{"formula": "In4Ga3AlN8", "sg": "P-4", "case": "under biaxial strain of +3% in the (001) plane", "xc": "DFT (PBEsol)", "electron effective mass m* [m₀]": 0.07}